DFT results

When PdAuSnSb (P3m1) is calculated with HSE06, the calculated Eg^SOC is 0.00 eV.
We ran r²SCAN+U on LiBaCeO3 (Cmcm) and found that its nearest-neighbour Li–O distance is 1.89 Å, its nearest-neighbour Ce–O distance is 2.40 Å and its nearest-neighbour Ba–O distance is 2.77 Å.
We ran r²SCAN on LiCe2Ag3S6 (C2/m) and found that its ΔHf is -1.22 eV per atom.
When Y2Co3NiP4 (P-4m2) is calculated with r²SCAN, the average Bader charge of Y is 1.75 e, the average Bader charge of Co is -0.11 e, the average Bader charge of Ni is -0.07 e and the average Bader charge of P is -0.77 e.
We ran r²SCAN+rVV10 on AgSc2InTe4 (Cmcm) and found that its CIELAB lightness L* is 73, its colour parameter a* is 1, its CIELAB b* (+ yellow, − blue) is 2 and its chroma (C*ab) is 2.
When SrCu3Rh4O12 (Im-3) is calculated with r²SCAN+U, the ε2 at 0.5 eV excluding the intraband (Drude) term is 25, the ε2 at 0.75 eV excluding the intraband (Drude) term is 11, the ε2 at 1 eV excluding the intraband (Drude) term is 5.4, the ε2 at 1.25 eV excluding the intraband (Drude) term is 2.6, the ε2 at 1.5 eV excluding the intraband (Drude) term is 2.1 and the ε2 at 2 eV excluding the intraband (Drude) term is 6.9.
We ran HSE06 on C13H13N3O2S (P-1) and found that its calculated bandgap is 3.59 eV.
When Co5Ga6 (Immm) is calculated with r²SCAN, the V/N is 12.4 Å^3/atom.